Computed values

formula & symmetry & method & computed lowest direct bandgap [eV] \\
\hline
K$_{4}$H$_{2}$Se & #166 & r2SCAN+rVV10 & 3.01 \\